DFT results

Pt2AuIn4 in R-3m by r2SCAN meta-GGA → electronic DOS at the Fermi energy 0.39 per eV per atom
Ni(O2)2(SO4)2 in P-1, no. 2 by r2SCAN+rVV10 → electronic DOS at the Fermi energy 0.48 per eV per atom
LaMnRhSi2 in I-4m2, no. 119 by r2SCAN meta-GGA → electronic DOS at the Fermi energy 0.41 per eV per atom
Pd7ZnP2Te2 in I4/mmm, no. 139 by r2SCAN meta-GGA → electronic DOS at the Fermi energy 0.39 per eV per atom
Zr3Ni2PdZn3 in P-62m, no. 189 by r2SCAN meta-GGA → electronic DOS at the Fermi energy 0.64 per eV per atom
Rh17S15 in Pm-3m, no. 221 by r2SCAN meta-GGA → electronic DOS at the Fermi energy 0.44 per eV per atom
Mg2Ga8Al in P4/mmm by r2SCAN meta-GGA → electronic DOS at the Fermi energy 0.35 per eV per atom
Sc6CuC4 in Cmcm, no. 63 by r2SCAN meta-GGA → electronic DOS at the Fermi energy 0.28 per eV per atom